Computed values

O substituting for N (site 2 of 2) in CdSiN2 (Pna21) (1 in 16) was studied in GGA-PBEsol, where its substitution energy equals -1.3 eV. Within r2SCAN+SOC, v_Ca⁰ in rhombohedral Rh3Ca2P (R-3m, no. 166) (24-atom cell) is found to have a density of states within about 0.4 eV of the Fermi level of 0.491 states/eV per atom. Within v2-sregTM, tetragonal Al6TiSc (P4/mmm, no. 123) is found to have a density of states within about 0.4 eV of the Fermi level of 0.434 states/eV per atom. Within GGA-PBEsol, Zr5IrGa2 (I4/mmm) is found to have a formation energy of -0.5 eV/atom. Within rigid-ion Morse (force field), monoclinic ZrGe3O8 (P2, no. 3) is found to have a bulk modulus of 267 GPa. A (100) film of BaMgAsF (about 11 Å thick (on the ordered crystal's own axes)) was studied in HSE06, where its calculated band gap equals 1.9 eV. Within r²SCAN, monoclinic ordered HfS0.5Se1.5 (P2/m, no. 10) is found to have a hole mass (harmonic mean over directions) of 0.287 m_e. A sheet of CoPS3 (C2/m) (1 layer) was studied in rev-vdW-DF2, where its density of states within about 0.2 eV of the Fermi level equals 0.348 states/eV per atom. monoclinic ordered MoS0.6Se1.4 (Cm, no. 8) was studied in PBE0, where its calculated widest gap near the Fermi level equals 2.105 eV and its calculated gap between filled and empty levels equals 2.105 eV. Within HSE06, a slab model of the (11-20) surface of Ni2Pt7 (about 7 Å thick ({211} on the underlying cubic axes)) is found to have a calculated band gap of 0.0 eV. Within GGA-PBEsol, orthorhombic MgCa4S5 (Immm, no. 71) is found to have an elastic Debye temperature of 472.4 K. Within AM05+U, tetragonal VAu2AgSe4 (P-42m, no. 111) (remark: doubtful: the cell and its end members may not have kept one structure) is found to have an energy of mixing from Au3VSe4 and Ag3VSe4 in the P-43m structure of 0.096 meV/atom. Within r²SCAN, Pt_Ge⁰ in hexagonal PtNbGe (P-6m2, no. 187) (36-atom cell) is found to have a mean outward shift of the defect site's first shell of neighbours of 0.113 Å and a largest shift of a host atom of 0.284 Å. Within r²SCAN, HfCuZn (P-6m2) is found to have a lattice constant a of 4.253 Å, a lattice constant c of 3.008 Å, a density of 10.83 g/cm³, a mean distance to the nearest neighbour of 2.597 Å and a shortest distance between two atoms of 2.455 Å. A nanosheet of monoclinic GeSeTe (P21/m, no. 11) (1 layer) was studied in optPBE-vdW, where its electron affinity equals 4.5 eV. Within r²SCAN, In_Al (site 7 of 7) in rhombohedral Al7As5Sb2 (R3m, no. 160) (1 in 21) (remark: doubtful) is found to have a calculated widest gap near the Fermi level of 0.858 eV.